Calculations on interstitial Mo in alpha-Al2O3 (R-3c) (charge +2, spin 1, about S6 symmetry, nucleus: Mo with 6 O at 2.07 Å and 2 Al at 2.30 Å, part of the defect and with the most spin) with r2SCAN on HSE06 geometries (remark: not checked against measurements) yield a quadrupole coupling eQVzz/h of ⁹⁵Mo of 1.23 MHz.